At the r²SCAN level, the NiCe₂Si₃ (112̄0) surface (P6̄m2, #187) (t_film = 6.0 Å) shows a WF of 3.68 eV. At the r²SCAN level, substitutional Sb (site 2 of 2) in R8 Si (R3̄, #148) (1 of 32 replaced) shows a calculated HOMO-LUMO energy gap ΔE_HL of 0.000 eV. According to GGA-PBEsol, the NbTaC₂ (100) surface (C2/m, #12) (t_film = 6.3 Å) has a mean distance to the closest neighbouring atom of 2.115 angstrom, a vertical distance between the film's topmost and bottommost nuclei of 4.728 angstrom and a shortest nearest-neighbor distance of 2.063 angstrom. At the HSE level, the (11-20) surface of Pb2STe (R-3m) (8.7 Å film) shows a calculated smallest direct gap of 1.711 eV. At the r2SCAN+rVV10 level, Hf2TiSiO8 (Imm2) (remark: doubtful: it includes the strain energy of another functional's geometry) shows an E_mix (ref. TiSi₃O₈ and Hf₃TiO₈, both Immm) of 59.88 meV/atom. At the GGA-PBEsol level, InGaO₃ (R3, #146) shows a cell parameter a of 5.346 angstrom and a cell length c of 14.02 angstrom. According to GGA-PBEsol, khatyrkite (CuAl₂) has a cell parameter a of 6.022 angstrom and a cell length c of 4.790 angstrom. When CuAl2 (I4/mcm) is measured, a = 6.052, c = 4.87 Å (tetragonal). At the PET-OMAD-S (machine-learned potential) level, a neutral N-site vacancy in AlIn₂NAs₂ (Imm2, #44) (pure-element reservoirs, 30-atom supercell) shows a formation enthalpy of 0.41 eV. At the r²SCAN level, the (010) surface of Ga2AsP (Cm) (5.9 Å film) shows an IP of 5.70 eV. According to MACE-MPA-0 (machine-learned potential), a substitutional S impurity at the Cl site in vacancy-ordered double perovskite TiCs₂Cl₆ (1 of 24 replaced) has a substitutional energy of 2.09 eV. According to r²SCAN, Ni₄Pt₄Ge₃Si₅ (Pm, #6) has an electronic DOS in a window of about ±0.4 eV centered on the Fermi energy of 0.277 states/eV per atom. According to PBE0@PBE, the SnPbSe₂ (100) surface (P4/nmm, #129) (t_film = 4.3 Å) has an electron affinity χ of 2.99 eV.